First-principles data

Hf$_{2}$GeAsS$_{4}$ (#164) was studied in DD-r2SCANH with spin-orbit coupling, where its theoretical E$_{g}$ equals 1.0 eV.
Within r2SCAN+U+rVV10, CrCuO$_{4}$ (#2) is found to have a theoretical E$_{g}$ of 2.1 eV.
BeCd$_{2}$MgS$_{4}$ (#82) was studied in DFT-HSE06, where its theoretical E$_{g}$ equals 3.4 eV.
P$_{20}$S$_{3}$ (#7) was studied in r2SCAN+rVV10, where its theoretical E$_{g}$ equals 0.7 eV.